Simulation summary

With rev-vdW-DF2, we obtain for MoO2(CH3)Br(a) → MoO2Br(a) + CH3(a) on the molybdenum (110) surface (remark: this method puts whole depositions too far uphill) a reaction energy (each species adsorbed separately) of -0.28 eV. With r2SCAN+rVV10, we obtain for the reaction MoCl5 → MoCl4* + Cl* at a full inhibitor layer of trichloro(propyl)silane (bound by Si(nPr)Cl3 → SiC3H7* + 3 Cl*; 1.3 per nm²) on clean W(110) surface (1.48 nm² cell) (remark: not checked against measurements; other bonds change too; the inhibitors move aside, over an unknown barrier) a reaction energy (from the separated reactants to the adsorbed products) of -5.68 eV. Calculations on the surface step Ta(CH3)3Cl2* + Al* ⟶ Ta(CH3)3Cl* + AlCl* on Al3Ta(110) terminated by Al with r2SCAN+rVV10//rev-vdW-DF2 (remark: this method puts whole depositions too far uphill; an adsorbed state has a lower form, perhaps behind a barrier) yield a reaction energy (each species adsorbed separately) of -1.62 eV. With optB88-vdW//rev-vdW-DF2, we obtain for Ru(CH2CHCHCH2)(CO)(a) → Ru(CH2CHCHCH2)(a) + CO(a) on the ruthenium (0001) surface (remark: this method puts whole depositions too far uphill) a reaction energy (each species adsorbed separately) of 0.16 eV. With rev-vdW-DF2//r2SCAN+rVV10, we obtain for the etch step (*Ge)3GeCl + H(g) → (*Ge)2GeHCl + *Ge• (H• breaking the Ge-Ge back bond) on Ge(111) with one Cl on each top Ge atom (1.25 nm² cell) (remark: not checked against measurements; its electronic state is in doubt) a reaction energy (from the separated reactants to the product) of -0.91 eV. With optB88-vdW//rev-vdW-DF2, we obtain for the chlorination of AlI2* to AlClI2* by adsorbed scandocene chloride leaving Cp2Sc* on the Al/Sc-terminated (111) face of Al3Sc (remark: this method puts whole depositions too far uphill) a reaction energy (each species adsorbed separately) of 0.09 eV. With RPBE//r2SCAN+rVV10, we obtain for the etch step *CoBr + *Br → CoBr2(g) (the Co is an adatom, and takes Br from the terrace) on Co(0001) whose terrace holds 1.2 Br atoms per nm² (0.84 nm² cell) (remark: not checked against measurements; the open-shell product is less sure) a reaction energy (to the separated products) of 2.00 eV and a desorption energy of the gaseous product of 1.86 eV. Calculations on the surface reaction BH3(ads) + Cl(ads) → BH2(ads) + HCl(ads) on Ir(111) with RPBE//rev-vdW-DF2 (remark: not checked against measurements) yield a reaction energy (each species adsorbed separately) of 0.98 eV. With r2SCAN+rVV10, we obtain for the etch step H(g) → H (on its neighbour Si), with the surface's Si-Si parted (the first reaction of H• near the Ge-Si dimer bond of (*Ge)2(*SiH)GeH) on Si0.5Ge0.5(100)-(2×1), with one H on each dimer atom (1.22 nm² cell) (remark: not checked against measurements; one random arrangement of the alloy) a reaction energy (from the separated reactants to the product) of -1.03 eV. Calculations on the reaction RuF* + H* → Ru* + HF* on Ru/Si-terminated CsCl-type RuSi(110) with rev-vdW-DF2 (remark: this method puts whole depositions too far uphill) yield a reaction energy (each species adsorbed separately) of 1.02 eV. Calculations on the reaction Ni(tmeda)(C2H5)Cl* → Ni(tmeda)(C2H4)Cl* + H* on Al/Ni-terminated NiAl(110) (tmeda: tetramethylethylenediamine) with optB88-vdW//rev-vdW-DF2 (remark: this method puts whole depositions too far uphill; a bond is so stretched that an adsorbate may be little more than its pieces) yield a reaction energy (each species adsorbed separately) of -0.29 eV. Calculations on *Mo(NH3)F2 → *MoF2 + *NH3 on β-Mo2N(001) (Mo/N-terminated) with r2SCAN+rVV10//rev-vdW-DF2 (remark: this method puts whole depositions too far uphill; the program warned about an electronic state) yield a reaction energy (each species adsorbed separately) of 0.05 eV. Calculations on MoO2Br2_ads → MoOBr2_ads + O_ads on silicon-terminated tetragonal MoSi2(112) with RPBE//rev-vdW-DF2 (remark: this method puts whole depositions too far uphill) yield a reaction energy (each species adsorbed separately) of -0.47 eV. With rev-vdW-DF2//r2SCAN+rVV10, we obtain for the reaction O-H* + HfCp(NMe2)3 → O-Hf(C5H5)(NMe2)2* + HNMe2 (HfCp(NMe2)3 = (cyclopentadienyl)tris(dimethylamido)hafnium) on amorphous Si2N2O with 1.7 NH2, 3.4 OH and 3.4 NH per nm² (1.18 nm² cell) (remark: not checked against measurements; its edge-sharing tetrahedra may be unusually reactive; one patch of a glass that a learned potential made; the slab has a lower form) a reaction energy (from the separated reactants to the adsorbed products) of -1.66 eV, a reaction energy (from the separated reactants to the separated products) of -1.39 eV and a desorption energy of the gaseous product of 0.27 eV. With RPBE//rev-vdW-DF2, we obtain for the decomposition CH2NHC* → CH2NC* + H* over Ni-terminated δ-Ni2Si(100), indexed with b < a < c (remark: not checked against measurements) a reaction energy (each species adsorbed separately) of -0.52 eV. With HSE06-D3(BJ)//r2SCAN+rVV10, we obtain for the reaction N-H* + Hf(NEtMe)4 → N-Hf(NEtMe)3* + HNEtMe (Hf(NEtMe)4 = tetrakis(ethylmethylamido)hafnium) on AlN(0001), with NH2 on three in four of the top Al atoms and NH3 on the rest (1.00 nm² cell) (remark: not checked against measurements; the polar slab has an unscreened field) a reaction energy (from the separated reactants to the adsorbed products) of -0.15 eV, a reaction energy (from the separated reactants to the separated products) of 0.18 eV, a reaction energy (from the separated reactants to the separated products, with the surface annealed) of -1.51 eV and a desorption energy of the gaseous product of 0.33 eV. With rev-vdW-DF2, we obtain for Al(CH3CH(CH2)CH3)(Me-amd) dissociation to Al(CH3CH(CH2)CH3) + Me-amd on CoAl(110) (Al/Co-terminated, all species adsorbed) (Me-amd: N,N'-dimethylacetamidinate) (remark: this method puts whole depositions too far uphill) a reaction energy (each species adsorbed separately) of -0.13 eV. Calculations on decomposition of adsorbed SiH3CH2CHCH2 to adsorbed CH2CHCH2 and adsorbed SiH3 on Ni/Si-terminated NiSi(111) with optB88-vdW//rev-vdW-DF2 (remark: not checked against measurements) yield a reaction energy (each species adsorbed separately) of -0.97 eV. Calculations on the dissociation of adsorbed CCHCHCCHO into adsorbed CCHCHCCO and H on Rh(211) with RPBE//rev-vdW-DF2 (remark: not checked against measurements) yield a reaction energy (each species adsorbed separately) of -0.14 eV. Calculations on the etch step *Ga + *OH + HCl(g) → *Ga-Cl + H2O(g) (HCl turning OH into H2O) on hydroxylated β-Ga2O3(010), with 5.8 terminal OH and 5.8 bridging OH per nm² (1.37 nm² cell) with rev-vdW-DF2//r2SCAN+rVV10 (remark: not checked against measurements) yield a reaction energy (from the separated reactants to the separated products) of -0.50 eV, a reaction energy (from the separated reactants to the separated products, at the best site found) of -0.56 eV, a reaction energy (from the separated reactants to the adsorbed products, before desorption) of -1.22 eV and a desorption energy of the gaseous product of 0.72 eV. Calculations on surface decomposition of SiBrCH3* to SiCH3* + Br* on the Si termination of tetragonal-phase WSi2(112) with optB88-vdW//rev-vdW-DF2 (remark: not checked against measurements) yield a reaction energy (each species adsorbed separately) of -0.27 eV. Calculations on the reaction Si-Si + NH3 → Si-NH2 + H-Si of one molecule with one Si-Si bond in amorphous Si40C44H60 (SiC:H, [H] = 42 at.%) (mean over 3 typical bonds) with r2SCAN+rVV10 (remark: this method missed its lab check on reaction energies; the glass is a bond-switching model; many such bonds gave no path; at some sites the attacked bond doesn't fully break) yield a reaction energy (from the free gas and the empty glass, negative if favourable) of 1.17 eV. Calculations on the CoCl2 + SiH3 → CoCl + SiH3Cl reaction with all species adsorbed on Co/Si-terminated CoSi(100) with rev-vdW-DF2 (remark: this method puts whole depositions too far uphill) yield a reaction energy (each species adsorbed separately) of 0.53 eV. Calculations on the splitting of adsorbed SiBr2Cl2 into adsorbed SiBr2Cl and one chlorine adatom on the silicon-terminated (210) face of TiSi (axis lengths b < c < a) with optB88-vdW//rev-vdW-DF2 (remark: not checked against measurements) yield a reaction energy (each species adsorbed separately) of -1.87 eV.